Computed values

At the r2SCAN+rVV10 level, a (001)-oriented Cd2P3SbSn2 surface (C2) (alternative termination) (remark: may be polar) shows a surface formation energy of 0.75 J/m^2.
At the r2SCAN meta-GGA level, a (102)-oriented MoPa2 surface (I4/mmm) shows a surface formation energy of 1.77 J/m^2.
According to r2SCAN meta-GGA, a (10-10)-oriented Ni6TaZr surface (P-6m2) (ISPIN = 1) has a surface formation energy of 2.33 J/m^2.
At the r2SCAN+U+rVV10 level, a (001)-oriented cubic O3SrTi surface shows a surface formation energy of 1.46 J/m^2.
At the r2SCAN meta-GGA level, a (110)-oriented thiospinel NiRh2S4 surface shows a surface formation energy of 1.05 J/m^2.
According to r2SCAN+rVV10, a (100)-oriented GePbS2 surface (Pmc2_1) has a surface formation energy of 0.51 J/m^2.
At the r2SCAN meta-GGA level, a (10-14)-oriented Al2Mg2Ni7Pr surface (R-3m) (ISPIN = 1) shows a surface formation energy of 1.57 J/m^2.
At the r2SCAN+rVV10 level, the (110) surface of CdGeN2 (Pna21) (remark: may be polar) shows a surface formation energy of 1.89 J/m^2.
According to r2SCAN meta-GGA, a (210)-oriented GeNiRh surface (Pnma) (ISPIN = 1) has a surface formation energy of 1.64 J/m^2.
At the r2SCAN+rVV10 level, a (210)-oriented Al31Bi16IrSb16 surface (C2) shows a surface formation energy of 0.66 J/m^2.
At the r2SCAN meta-GGA level, the (21-31) surface of BaAu5 (P6/mmm) shows a surface formation energy of 0.76 J/m^2.
According to DFT (PBEsol), a (131)-oriented CuHf2Si4 surface (Cmcm) has a surface formation energy of 2.04 J/m^2.
At the r2SCAN meta-GGA level, a (111)-oriented AlBMg2O5 surface (Pbam) shows a surface formation energy of 1.21 J/m^2.
At the r2SCAN meta-GGA level, a (100)-oriented Ge4O10Ti surface (P-1) shows a surface formation energy of 1.11 J/m^2.
At the r2SCAN meta-GGA level, a (211)-oriented Pt2UZn4 surface (P4_2/mnm) shows a surface formation energy of 1.28 J/m^2.
At the r2SCAN meta-GGA level, a (114)-oriented AlTi5Zn2 surface (I4/mmm) shows a surface formation energy of 1.87 J/m^2.
According to r2SCAN meta-GGA, a (012)-oriented NbRhSi surface (Pnma) has a surface formation energy of 2.64 J/m^2.
At the r2SCAN meta-GGA level, a (211)-oriented Hg7Mg8S32SrZn16 surface (P-42m) (remark: perhaps lowered by a distortion) shows a surface formation energy of 0.62 J/m^2.
At the r2SCAN meta-GGA level, the (211) surface of B2 MgAg (Pm-3m) shows a surface formation energy of 1.07 J/m^2.
According to r2SCAN+rVV10, a (110)-oriented AuSi surface (Cmcm) has a surface formation energy of 0.83 J/m^2.
At the r2SCAN+rVV10 level, a (100)-oriented BaO3Ta surface (Pm-3m) shows a surface formation energy of 1.52 J/m^2.
According to RPBE, the (110) surface plane of kravtsovite (Ag2PdS) has a surface formation energy of 0.27 J/m^2.
At the r2SCAN+U level, a (11-20)-oriented CaMoO12P3Zr surface (R3c) (remark: perhaps lowered by a distortion) shows a surface formation energy of 1.26 J/m^2.
At the r2SCAN meta-GGA level, a (100)-oriented GaInS4Zn surface (I-4) shows a surface formation energy of 0.59 J/m^2.